DFT results

Crystal, Theory, Work of interfacial separation [J m-2], Shortest interfacial contact distance [angstrom], Interface dipole [eV]
rhombohedral Al2O3(0001) covered by hexagonal PbI2(0001), r²SCAN+rVV10, 0.347, 2.99, -1.22